First-principles data

Ni2GeO4 [Fd-3m] (+3% strain along [110], no Poisson relaxation) was studied in DFT-r2SCAN, where its net moment equals 0.6 μB/atom. Within DFT-HSE06, Cs2Sc2Bi2S [I4/mmm] is found to have a density of states within about 0.2 eV of the Fermi level of 0.209 states/eV per atom. Within DFT-HSE06, Zr4NO [I41md] (-3% axial strain in the [001] direction) (remark: doubtful: the average over energy may be far from the value at the Fermi level itself, and can even change the other way) is found to have a density of states within about 0.4 eV of the Fermi level of 0.345 states/eV per atom. LiAgSc2Se4 [I-4] was studied in MACE-MPA-0 (machine-learned potential), where its lowest optical phonon at the zone centre (negative if imaginary) equals 33.99 cm⁻¹. Ta6PdPt [Pm-3] (+1.6% axial strain in the [111] direction) was studied in TPSS, where its calculated band gap equals 0.0 eV. Within rev-vdW-DF2, Mn2GeCl6 [P-31m] is found to have an energy of formation of -1.1 eV/atom. In2Hf3N4 [P-3m1] was studied in DFT-PBEsol, where its volume equals 13 Å³/atom. rock-salt InTe (+2% axial strain in the [110] direction) was studied in rMGGAC (remark: doubtful: the run may have ended in a false, metastable or unconverged electronic or spin state), where its reflectance at 589 nm equals 26.95 %, its refractive index at 589 nm equals 3.075, its extinction coefficient at 589 nm equals 0.483, its refractive index at 193 nm equals 1.569 and its extinction coefficient at 193 nm equals 1.637. Nb3Ru [Pm-3n] (-0.5% uniaxial strain along [111]) was studied in DFT-PBEsol, where its volume equals 17 Å³/atom. FePt3Pd3 [Cm] (lattice fixed to that of FeCo3Pd3) was studied in DFT-HSE06, where its calculated band gap equals 0.0 eV. Within DFT-r2SCAN, Sc4ZrCd5 [P4/mmm] (lattice fixed to that of Sc4ZrZn5) is found to have a calculated band gap of 0.0 eV. RbKNaAs [P63mc] was studied in SevenNet-l3i5 (machine-learned potential), where its volume equals 35 Å³/atom. Within PBEsol+DMFT, V2Sn3SSe9 [P3m1] is found to have a largest lasting moment of a d shell in the paramagnet of 1.165 μB, a largest instantaneous moment of a d shell of 2.050 μB and a mass enhancement of the quasiparticles of 2.014. Within DFT (LDA), PdPt4 [C2/m] (+1% uniaxial strain along [010], other dimensions held) is found to have a density of states within about 0.2 eV of the Fermi level of 1.926 states/eV per atom. Fe2Pd5 [C2/c] (-0.8% axial strain in the [010] direction) was studied in DFT-PBEsol, where its volume equals 14 Å³/atom. Within MACE-MPA-0 (machine-learned potential), Re7Fe [Fm-3m] is found to have an energy of formation of 0.1 eV/atom. Pb4HgSTe4 [I4mm] was studied in DFT-HSE06, where its calculated band gap equals 0.0 eV. Within MACE-MPA-0+D3(BJ) (machine-learned potential), NaMgSbCl6 [P312] (remark: without LO-TO splitting) is found to have a top optical phonon of 275 cm-1. Pd4In3Sn2 [C2/m] was studied in DFT (LDA), where its density of states within about 0.2 eV of the Fermi level equals 0.376 states/eV per atom. Within DFT-PBEsol, Ni5Te8 [C2/m] is found to have a mean distance from the Ni site to its first shell of neighbours of 2.736 Å. Within DFT-PBEsol, Cs2Zn2SbP [P-6m2] (lattice fixed to that of Cs2Zn2AsP) is found to have a calculated band gap of 0.0 eV. MoSi7C8 [P3m1] was studied in DFT-HSE06 (remark: doubtful: it includes the strain energy of another functional's geometry), where its energy of formation equals -0.1 eV/atom. Within evGW0@PBEsol, C6H10S6 [C2] (under 6 GPa) is found to have a calculated smallest direct gap of 3.062 eV. Within EAM (force field), L12 Pt3Ag [Pm-3m] (+1% axial strain in the [110] direction) is found to have an energy relative to the unstrained cell of 0.850 meV/atom and a uniaxial stress, positive in tension of 1.763 GPa. LiICl2 [P63/mmc] was studied in DFT-HSE06, where its energy of formation equals -1.0 eV/atom. CuIn2Bi [R3m] (under 6 GPa) was studied in DFT-r2SCAN, where its lattice constant a equals 4.265 Å, its lattice constant c equals 17.25 Å, its density equals 9.202 g/cm³, its mean distance to the nearest neighbour equals 2.686 Å, its shortest distance from Bi to its first shell of neighbours equals 2.784 Å and its longest distance from Bi to its first shell of neighbours equals 3.109 Å. Within PET-OMat-S (machine-learned potential), Co2Sn3 [R-3c] is found to have an energy relative to the P63/mmc structure of -0.96 meV/atom. Ce2Ir3PdSi4 [P-4m2] (under 10 GPa) was studied in DFT-r2SCAN (remark: doubtful), where its volume equals 16 Å³/atom. Cu12Zn3Sn [P4/mmm] was studied in PET-OMAD-S (machine-learned potential), where its bulk modulus equals 132 GPa. Zn2AlNSe2 [Cmc21] was studied in DFT-HSE06, where its energy of formation equals -0.9 eV/atom. V2ReS6 [Cm] was studied in r2SCAN-L, where its density of states within about 0.2 eV of the Fermi level equals 0.441 states/eV per atom. CrAl2 [Pnma] (spins ferromagnetic) was studied in LAK (remark: doubtful: it includes the strain energy of another functional's geometry), where its energy of formation equals -0.1 eV/atom.